formula; space group; system; functional; remark; substitution energy [eV]
ordered CdS0.5Se0.5; #156; Cu_Cd (next to 1 S and 3 Se), 1/18 substitution; DFT (LDA); doubtful: it includes the strain energy of another functional's geometry; 1.52
ordered Si0.5Ge0.5; #186; In_Si (site 2 of 2), 1/16 substitution; DFT-r2SCAN; -; 0.95
TiSnSe4; #10; P_Se (next to 1 Sn and 2 Ti), 1/16 substitution; PET-OMat-S (machine-learned potential); doubtful: it includes the strain energy of another functional's geometry; 1.32
Be4PdZn; #216; In_Zn, 1/4 substitution; vdW-DF-C09; doubtful: it includes the strain energy of another functional's geometry; 1.21
CuAu-I Ga0.5Al0.5As; -; Se_As, 1/16 substitution; rSCAN; doubtful: it includes the strain energy of another functional's geometry; 0.70
delafossite CuInO2; R-3m; Co substituting for In, 1 in 7; DFT-PBE; -; 2.26
Sc2Ge2Te5; #164; Ca_Sc, 1/8 substitution; rev-vdW-DF2; -; 0.45
SnSi2; #119; In_Sn, 1/10 substitution; RPBE; doubtful: it includes the strain energy of another functional's geometry; 0.64
InAl2P2As; #156; Se_P (next to 1 Al and 3 In), 1/8 substitution; MACE-MPA-0 (machine-learned potential); -; -0.14
GaAl5As6; Pmm2; S substituting for As (site 2 of 4), 1 in 12; DFT-r2SCAN; doubtful: it includes the strain energy of another functional's geometry; 0.50
Ti2CTe2; #139; As_Te, 1/10 substitution; SevenNet-l3i5 (machine-learned potential); doubtful: it includes the strain energy of another functional's geometry; 1.02
TaWSSe3; P3m1; Cl substituting for S, 1 in 4; DFT (LDA); doubtful: it includes the strain energy of another functional's geometry; -0.65